Crystal & Case & Functional & Remark & Result \\
\hline
rutile TiO$_2$ codoped with 1 La_Ti and 1 Sb_Ti per 8 f.u. & most stable configuration found, cell and ions fully relaxed, C2 symmetry, ideal rutile axes (a ≤ b) & r²SCAN+rVV10 & not checked against measurements; the rutile cell is partly reconstructed; functionals give different forms of the rutile cell; from finite fields, so perhaps 2-3% low & electronic dielectric constant along a 5.01; high-frequency dielectric constant along b 5.01; high-frequency dielectric constant along c 5.61 \\
clean C54-TiSi$_2$(001) slab & surface Ti atom (bonded to 8 Si, and to Cl of the adsorbate; level with the adsorbate-free surface's top heavy atom; one of 3 alike) beside reacted SiCl4 (split into Cl3Si (on Si and Ti) and Cl (on Ti)), surface coverage 0.64 nm⁻² & r²SCAN ΔSCF on r²SCAN+rVV10 geometries & its lab check passed, but had no case like this; the thin slab distorts; the surface is metastable, as it has a lower form; other products may be lower & E$_B$(Ti 2p3/2) − E$_B$(substrate Ti 2p3/2) 0.52 eV; initial-state contribution to the Ti 2p3/2 core-level shift relative to the substrate peak 0.94 eV; final-state term of ΔE$_B$(Ti 2p3/2) relative to the substrate peak -0.42 eV \\
SnI$_2$⁻ formation by electron attachment to gas-phase SnHI$_2$ with loss of a neutral hydrogen atom & - & CCSD(T)//ωB97X-D3(BJ) & not checked against measurements & E$_{th}$ (thermochemical, 0 K) -0.72 eV \\
bare tungsten(110) & reaction HfCp(NMe2)3 → C11H22HfN3* + H* (by C-H scission; HfCp(NMe2)3 = (cyclopentadienyl)tris(dimethylamido)hafnium) at a full inhibitor layer of aniline (bound by aniline → C6H6N* + ½ H2; 2.0 per nm²), A = 1.48 nm² per cell & r²SCAN+rVV10 & not checked against measurements; its electronic state is in doubt & activation energy from the adsorbed state 0.62 eV \\